wurtzite gallium mononitride, N(i)–Sc(Ga), charge 0, spin 1/2, about C1 symmetry, nucleus: Ga with 4 N at 1.93 to 1.96 Å, 4.48 Å from the atom with the most spin / HSE06 hybrid DFT (remark: the isotropic part lacks core polarization) / Fermi contact term for ⁶⁹Ga 9.04 MHz / ⁶⁹Ga anisotropic hyperfine parameter b (A∥ = a + 2b) 1.52 MHz